{"compound": "magnesium copper silver iodide (MgCuAgI₄)", "space_group": "Aem2", "method": "AK13", "remark": "doubtful", "hole mass (harmonic mean over directions) [m_e]": 1.894}
{"compound": "W₂MoSe₄Te₂", "space_group": "P3m1", "method": "rev-vdW-DF2", "hole mass (harmonic mean over directions) [m_e]": 0.778}
{"compound": "strontium tin oxide (SrSnO₃)", "space_group": "Imma", "system": "-1% (100) biaxial strain", "method": "mBJ", "hole mass (harmonic mean over directions) [m_e]": 1.886}
{"compound": "NaBrF₂", "space_group": "R-3m", "system": "at a pressure of 15 GPa", "method": "r2SCAN", "remark": "doubtful", "hole mass (harmonic mean over directions) [m_e]": 0.796}
{"compound": "sodium silver hafnium sulfide (NaAg₃HfS₄)", "space_group": "Imm2", "method": "PBEsol", "hole mass (harmonic mean over directions) [m_e]": 0.805, "energy relative to the P-43m order [meV/atom]": 55.60}
{"compound": "Ba₂BiAsO₂Te₃", "space_group": "Cm", "method": "PBEsol", "hole mass (harmonic mean over directions) [m_e]": 0.299}
{"compound": "Cs6AgAuSe2", "space_group": "P-6m2", "method": "AM05", "hole mass (harmonic mean over directions) [m_e]": 2.500}
{"compound": "C₆H₈Cl₂N₂Pd", "space_group": "P2/c", "system": "+1% (010) biaxial strain", "method": "r²SCAN+rVV10", "remark": "doubtful", "hole mass (harmonic mean over directions) [m_e]": 1.159}
{"compound": "PbZn₂Se₂Te", "space_group": "P3m1", "method": "TASK", "hole mass (harmonic mean over directions) [m_e]": 0.539}
{"compound": "Al₈C₂S₇O", "space_group": "Cm", "system": "+0.75% (010) biaxial strain", "method": "PBEsol", "hole mass (harmonic mean over directions) [m_e]": 1.021, "energy relative to the unstrained cell [meV/atom]": 0.591, "mean in-plane stress, positive in tension [GPa]": 0.747}
{"compound": "Ag₂Bi₂ZrO₄Se₂", "space_group": "I4/mmm", "system": "-0.75% (001) biaxial strain", "method": "PBEsol", "hole mass (harmonic mean over directions) [m_e]": 0.513, "median energy of the optical transitions [eV]": 3.902, "energy relative to the unstrained cell [meV/atom]": 1.711, "mean in-plane stress, positive in tension [GPa]": -2.069}
{"compound": "LiAsO₂", "space_group": "P4/nmm", "method": "LDA", "remark": "doubtful", "hole mass (harmonic mean over directions) [m_e]": 0.313}